Simulation summary

GLLB-SC gives CClN (Imm2) a conduction-band effective mass of 1.38 mₑ.
TASK gives Rb2Li2ZrS4 (C222, #21) a conduction-band effective mass of 1.96 mₑ.
DFT (PBEsol) predicts that Mg3OSe2 (Immm) has a conduction-band effective mass of 0.17 mₑ.
TASK gives Sr3Bi2Te6 (R-3m, #166) a conduction-band effective mass of 0.35 mₑ.